Computed values

[r2SCAN meta-GGA] Cs(O₂)₂Cl in Cm, no. 8: ρ = 2.82 g cm⁻³, energy above the convex hull of competing phases = 50 meV atom⁻¹, cohesive energy = 2.94 eV/atom; vs measured: Cs(O2)2Cl (Pnma): density = 3.327 g/cm³ (298 K)
[HSE06+D3] boron nitride in P6₃mc, no. 186: calculated band-gap energy = 7.1 eV; vs measured: BN (phase not stated): band gap = 6.4 eV (300 K, indirect)
[r2SCAN meta-GGA] Ca₃IrO₅ in Amm2, no. 38: ρ = 5.65 g cm⁻³, energy above the convex hull of competing phases = 74 meV atom⁻¹, cohesive energy = 5.48 eV/atom, DOS at EF = 0.14 per eV per atom
[r2SCAN meta-GGA] Ni₂Cu in Immm, no. 71: mean atomic volume = 11 A^3/atom
[r2SCAN meta-GGA] GaNbO₂ in P2₁/m, no. 11: heat of formation = -1.9 eV/atom
[r2SCAN meta-GGA] Fe₄CoB₃ in Fmm2, no. 42: shear modulus = 136 GPa, E = 341 GPa
[r2SCAN meta-GGA] Li₁₅PdTe₈ in F4̄3m, no. 216: largest atom-resolved magnetic moment = 0.45 μB, net magnetization = 0.02 T, abs(P(EF)) = 92 %, energy gain of the FM state over the most stable alternative spin configuration = 15 meV per magnetic atom
[r2SCAN meta-GGA] LiMnTe₂ in Fd3̄m, no. 227: shear modulus = 18 GPa, E = 47 GPa
[r2SCAN meta-GGA] Mn₃Al in P6₃/mmc, no. 194, (213̄0) surface plane: specific surface energy = 1.7 J/m2
[r2SCAN+rVV10] Sn₂RuSe₆ in P3m1, no. 156: mean atomic volume = 24 A^3/atom
[r2SCAN+U] Mo₂SbO₆ in P4₂/mnm, no. 136: net magnetic moment μ = 0.0 μB/atom
[r2SCAN+rVV10] In₃SbS₄ in P4/mmm, no. 123: heat of formation = -0.4 eV/atom